DFT results

r2SCAN meta-GGA gives nickel in an interstitial position in YAG (Al5Y3O12) [Ia-3d] a dNN(Ni–O) at q = +4 of 1.80 angstrom, a dNN(Ni–O) at q = +2 of 1.86 angstrom and a dNN(Ni–O) at q = 0 of 1.79 angstrom.